Computed values

r2SCAN+rVV10 run on BN [P6_3/mmc, #194], layered hexagonal structure finished: lattice constant a = 2.499 Å, lattice constant c = 6.526 Å